Simulation summary

Within SevenNet-l3i5 (machine-learned potential), Pb₂CdSnTe₄ (space group R3m) (remark: without LO-TO splitting) is found to have an ω_max(Γ) of 120 cm⁻¹.
Within r2SCAN meta-GGA, AgPt₃Cu₂Al₂ (space group Fmmm) is found to have an average bond length from Ag to its 12 closest atoms of 2.712 angstrom.
Within r2SCAN meta-GGA, Nb₂Pd (space group Fmmm) ((100)-plane biaxial strain: -1%) is found to have a lowest optical-branch frequency at the BZ center (negative for an imaginary mode) of 94.71 cm⁻¹.
NbTiN (space group P4/nmm) was studied in HSE06 hybrid DFT, where its bulk modulus equals 225 GPa.
HfNi5 (space group Cmmm) (-3% biaxial strain in the (100) plane) was studied in DFT (PBEsol) (remark: doubtful: the average over energy may be far from the value at the Fermi level itself, and can even change the other way), where its average DOS within approximately ±0.2 eV of the Fermi level equals 0.950 states/eV per atom.
Within N12, Ga₅P₃Sb₂ (space group R3m) is found to have a lowest optical-branch frequency at the BZ center (negative for an imaginary mode) of 37.32 cm⁻¹.
Within r2SCAN meta-GGA, CoGa2 (space group P4/mmm) (+2% biaxial strain in the (110) plane) is found to have a λ of 0.372 and an electron mean free path at 300 K of 11.21 nm.
Within DFT (PBEsol), NbPd₂Zn₃ (space group P4mm) is found to have a bulk modulus of 148 GPa.
YIrRh₂C (space group P4/mmm) was studied in PET-OMat-S (machine-learned potential), where its second-order elastic constant C44 equals 87.44 GPa, its ν_H equals 0.340, its speed of sound (longitudinal, polycrystalline) equals 5.200 km s⁻¹, its shear sound speed (polycrystalline) equals 2.564 km s⁻¹ and its Θ_D (elastic) equals 349.9 K.
Ga₄Al₂NSb₅ (space group P3m1) was studied in HSE06 hybrid DFT, where its ΔE_f equals 0.0 eV atom⁻¹.
Within r2SCAN meta-GGA, MgY2Rh (space group P4/mmm) is found to have a density of 5.277 g/cm^3, a ⟨d_NN⟩ of 3.067 angstrom, a lattice parameter a of 3.506 angstrom, a lattice constant c of 7.809 angstrom and a ⟨d⟩ from the Rh site to its 8 NNs of 2.968 angstrom.
Mg₂Cd₂TeS₃ (space group Cm) was studied in r2SCAN meta-GGA, where its electron band mass equals 0.21 m_0.